When NbNi9Ge2 (space group P4/mmm) is calculated with r²SCAN, the unscreened intraband plasma energy is 2.16 eV, the minimum Drude plasma frequency over polarization directions is 1.21 eV, the lowest bulk plasmon energy is 17.44 eV, the negative of the ratio of the real to the imaginary part of the permittivity at 633 nm is 0.24, the total solar absorptance of an opaque surface is 36 % and the visible light transmittance of a 10 nm film is 17 %.
We ran r²SCAN on Mg3Ag2Au (space group P-3m1) and found that its unscreened intraband plasma energy is 7.94 eV, its minimum Drude plasma frequency over polarization directions is 7.74 eV, its lowest bulk plasmon energy is 7.92 eV, its negative of the ratio of the real to the imaginary part of the permittivity at 633 nm is 0.78, its total solar absorptance of an opaque surface is 17 % and its visible light transmittance of a 10 nm film is 20 %.
We ran r²SCAN on Ti3CBi (space group Cmcm) and found that its unscreened intraband plasma energy is 2.97 eV, its minimum Drude plasma frequency over polarization directions is 1.79 eV, its total solar absorptance of an opaque surface is 48 %, its visible light transmittance of a 10 nm film is 31 % and its average interband ε₂ between 800 and 2500 nm is 34.
When WCrPt6 (space group P4/mmm) is calculated with r²SCAN, the unscreened intraband plasma energy is 3.51 eV, the minimum Drude plasma frequency over polarization directions is 2.56 eV, the total solar absorptance of an opaque surface is 35 %, the visible light transmittance of a 10 nm film is 13 %, the width of the photon-energy range with hyperbolic dispersion is 0.00 eV and the average interband ε₂ between 800 and 2500 nm is 62.
We ran r²SCAN on YZrAu4 (space group P4/mmm) and found that its unscreened intraband plasma energy is 3.67 eV, its minimum Drude plasma frequency over polarization directions is 2.46 eV, its lowest bulk plasmon energy is 11.02 eV, its total solar absorptance of an opaque surface is 49 %, its visible light transmittance of a 10 nm film is 23 % and its width of the photon-energy range with hyperbolic dispersion is 0.00 eV.
When V4Mn3Ni (space group Pmmm) is calculated with r²SCAN, the unscreened intraband plasma energy is 4.40 eV, the minimum Drude plasma frequency over polarization directions is 4.05 eV, the lowest bulk plasmon energy is 15.39 eV, the total solar absorptance of an opaque surface is 44 %, the visible light transmittance of a 10 nm film is 23 % and the width of the photon-energy range with hyperbolic dispersion is 0.00 eV.
When La2Ir4SbAs3 (space group P-4m2) is calculated with r²SCAN, the unscreened intraband plasma energy is 3.31 eV, the lowest bulk plasmon energy is 16.73 eV, the total solar absorptance of an opaque surface is 50 %, the visible light transmittance of a 10 nm film is 28 %, the width of the photon-energy range with hyperbolic dispersion is 0.00 eV and the average interband ε₂ between 800 and 2500 nm is 23.
When TiCuSn (space group P6_3/mmc) is calculated with r²SCAN, the unscreened intraband plasma energy is 2.26 eV, the minimum Drude plasma frequency over polarization directions is 1.52 eV, the lowest bulk plasmon energy is 15.31 eV, the total solar absorptance of an opaque surface is 50 %, the visible light transmittance of a 10 nm film is 32 % and the width of the photon-energy range with hyperbolic dispersion is 0.00 eV.